formula & system & method & remark & result \\
\hline
splitting of chemisorbed AlH(CH$_{3}$)$_{2}$Cl into adsorbed AlH(CH$_{3}$)$_{2}$ and a chlorine adatom on Al-terminated NiAl(100) & - & harmonic transition-state theory on r2SCAN+rVV10//rev-vdW-DF2 & the same calculation in rev-vdW-DF2 missed its lab check on barriers; a bond is so stretched that an adsorbate may be little more than its pieces & 200 °C forward rate constant, log10(k/s⁻¹) 11.1; 300 °C forward rate constant, log10(k/s⁻¹) 11.3; 400 °C forward rate constant, log10(k/s⁻¹) 11.4 \\
α-cristobalite SiO2(101) with 4.9 single silanols per nm² & band of the B-O stretch of OH bonded to B and Hf (mixed with the Si-O stretch of O bonded to B and Si; one mode per cell) at the reacting site after the step B-O-H* + HfCl4 → B-O-HfCl3* + HCl (earlier: BCl3 binds at O-H and loses Cl as HCl, then H2O replaces the grafted group's Cl with OH, releasing HCl (twice)), 1.6 nm² cell & PBEsol & such values missed their lab check in r2SCAN+rVV10; the product may have lower forms & ν̃_harm 766 1/cm \\
acid dissociation [Zr(HPO$_{4}$)(H$_{2}$PO$_{4}$)(OH)(H$_{2}$O)$_{4}$] ⇌ [Zr(HPO$_{4}$)$_{2}$(OH)(H$_{2}$O)$_{2}$]⁻ + H⁺ + 2 H$_{2}$O in water & ligand, in any protonation state: phosphate & ωB97M-V/C-PCM//B3LYP-D4 with no outer waters and a literature proton hydration energy & the same calculation in ωB97M-V/SMD missed its lab check & acid ionization constant (pK_a) at 25 °C -3.6 \\
Si(SiH$_{3}$)F$_{2}$-SiH$_{3}$ + HO$_{2}$⁻ reaction in water (Si–Si bond oxidation, silicon cluster model) & 6 more waters included explicitly, 1 mol dm⁻³ etchant, oxidation proceeds stepwise & r2SCAN-D4/SMD//B3LYP-D4 & this method missed its lab check; no saddle was found, so a constrained structure stands in for it & activation free energy from the separated reactants to the first transition state (Si–O bond formation) at 25 °C 21.5 kJ/mol \\
bare CoSi2(111), ending in a Si-Co-Si trilayer & ordered monolayer of the thiol C6H6S (R-SH → RS* + ½ H2, R = phenyl) & optB88-vdW on rev-vdW-DF2 geometries & not checked against measurements; a small difference, which magnifies errors & grafting energy per additional molecule between grafting densities of 3.28 and 4.10 nm⁻² (negative = favourable) -1.1 eV \\
ZnSnO$_{3}$ in the amorphous state & one Ne atom, at the minimum-energy site of one simulation cell, centre 2.23 Å from the closest atom of the guest-free glass, closest contact Ne···O = 2.47 Å & r2SCAN on r2SCAN+rVV10 geometries & not checked against measurements; a learned potential made the glass; a lower site may be missing & solution energy (relative to the free gas, negative if bound) 0.69 eV \\
(0001)-oriented GaN with NH$_{2}$ (θ = 0.75) and NH$_{3}$ (θ = 0.25) on separate top Ga atoms, after Br-for-NH$_{2}$ substitution at an areal density of 2.9 × 10¹⁴ cm⁻² & reaction NH2(surface) + HBr(g) → Br(surface) + NH3(g), cell area 1.05 nm² & HSE06//r2SCAN+rVV10 & not checked against measurements; a rebuilt layer, which a real surface needn't reach; the polar slab has an unscreened field & cumulative average reaction energy up to this coverage, starting from zero -1.20 eV; avg. reaction energy, initial coverage 1.0 nm⁻², final coverage as stated -1.17 eV \\
Al(N(CH$_{3}$)$_{2}$)Cl on the Al/Ru-terminated RuAl(110) surface & - & optB88-vdW//rev-vdW-DF2 & the same calculation in rev-vdW-DF2 missed its lab check & formation energy with Al(s), CH$_{4}$(g), NH$_{3}$(g), HCl(g) and H$_{2}$(g) as reference species -1.87 eV \\